Simulation summary

Fe2CoNi8 (C2/m) / r2SCAN meta-GGA / Fe local moment: 3.08 μB / Co local moment: 1.89 μB
PaFeNiH6 (P-6m2) / r2SCAN meta-GGA / Pa local moment: -0.67 μB / Fe local moment: 1.50 μB / Ni local moment: -0.07 μB
GdSb5O12 (R-3m) / r2SCAN meta-GGA / Gd local moment: 6.95 μB
C18H24CuN12O10V2 (P-1) / r²SCAN+rVV10 / Cu local moment: 0.67 μB
YCrNpO6 (P-31c) / r²SCAN+U / Cr local moment: 2.37 μB / Np local moment: 1.19 μB / O local moment: -0.05 μB
MnCo5Ge3 (P63/mcm) / r2SCAN meta-GGA / Mn local moment: 3.39 μB / Ge local moment: -0.03 μB
Hf2Zn3Al (P63/mmc) / r2SCAN meta-GGA / Hf local moment: 0.47 μB
Li5AmO6 (C2/m) / r2SCAN meta-GGA / Am local moment: 2.28 μB
Ti3Mn3Ge2Si (P-62m) / r2SCAN meta-GGA / Ti local moment: -0.59 μB / Mn local moment: 3.22 μB / Si local moment: -0.09 μB
ScFePd6 (P4/mmm) / r2SCAN meta-GGA / Sc local moment: -0.05 μB / Fe local moment: 3.59 μB
K2Cr2USe6 (C2/m) / r²SCAN+rVV10 / Cr local moment: 2.97 μB / U local moment: 2.02 μB
FePtAl (Cmcm) / r2SCAN meta-GGA / Fe local moment: 2.96 μB / Pt local moment: 0.10 μB / Al local moment: -0.06 μB